Formula, Symmetry, Method, Remark, Mixing energy relative to Li2S and Li2Te in the Fm-3m structure [meV/atom]
Li8TeS3, Pm-3m, LDA, doubtful: it includes the strain energy of another functional's geometry, 36.16